Computed values

Formula  Space group  Case  Method  Remark  Result
Ti5Si3  P63/mcm, #193  one F atom captured by the Si monovacancy, F coordinated by 3 Ti  r2SCAN meta-GGA  not checked against measurements  Eb of interstitial F to the vacancy (no ZPE, Eb > 0 for attraction) 0.16 eV; ZPE-corrected binding energy of interstitial fluorine to the vacancy (positive for attraction) 0.15 eV
Os  P63/mmc  F trapped at a vacancy, F next to 3 Os  PBEsol on rescaled r2SCAN geometries  not checked against measurements  Eb of interstitial F to the vacancy (no ZPE, Eb > 0 for attraction) 5.57 eV; F–vacancy binding energy (relative to interstitial F, positive for attraction, with r2SCAN ZPE correction) 5.62 eV
Ta4N5  I4/m, #87  one F atom captured by the Ta monovacancy, F with 2 Ta and 3 N neighbors  PBEsol on rescaled r2SCAN geometries  not checked against measurements  Eb of interstitial F to the vacancy (no ZPE, Eb > 0 for attraction) 1.13 eV; F–vacancy binding energy (relative to interstitial F, positive for attraction, with r2SCAN ZPE correction) 1.13 eV